Fe1 O6 Rh1 Sr2 (space group I4/mmm) by r2SCAN => net magnetization 0.60 Bohr magnetons per atom
Hg2 P2 Se6 (space group C2/c) by r2SCAN => computed band-gap energy 1.38 eV
Br13 Tl5 (space group F23) by r2SCAN+rVV10 => net magnetization 0.00 Bohr magnetons per atom
Fe2 Rh1 Si1 (space group P4/nmm) by r2SCAN => computed band-gap energy 0.00 eV
Ge2 Pt1 Tm1 (space group Immm) by r2SCAN => mean atomic volume 18.9 Å^3/atom
B2 K2 Mn1 O6 (space group R-3m) by r2SCAN => mean atomic volume 11.4 Å^3/atom
Lu1 O3 Y1 (space group Cm) by HSE06 => computed direct gap E_g^dir 5.69 eV
Br1 F4 Li1 (space group P42/m) by r2SCAN => mean atomic volume 15.2 Å^3/atom
V5Co2B12 (space group Immm) by r2SCAN => ρ_calc 5.68 g/cm^3, decomposition energy (negative if stable) 0 meV per atom, cohesive energy per atom 6.32 eV/atom, N(E_F) 0.37 per eV per atom
Cs2SrCeCl6 (space group R-3m) by r2SCAN => ΔH_f -2.44 eV/atom
KNaSnSb2 (space group I-4m2) by HSEsol => net magnetization 0.00 Bohr magnetons per atom
B1 F4 Li1 (space group I-4) by r2SCAN => ρ_calc 1.76 g/cm^3, cohesive energy per atom 5.04 eV/atom; vs experiment: B1 F4 Li1 (orthorhombic): density = 1.967 g/cm³
Mn1 S4 (space group P1) by PBE => largest site-resolved magnetic moment 2.57 μB, saturation magnetization 0.00 T, E(lowest non-FM order) − E(FM) -18 meV per magnetic atom
Ca1 F6 Sn2 (space group P-1) by PBE => net magnetization 0.00 Bohr magnetons per atom
Ca2 Cl1 Fe1 O3 (space group P4/nmm) by r2SCAN => ρ_calc 3.63 g/cm^3, decomposition energy (negative if stable) 2 meV per atom, cohesive energy per atom 5.27 eV/atom
Pd6Si2B (space group P-62m) by r2SCAN => computed band-gap energy 0.00 eV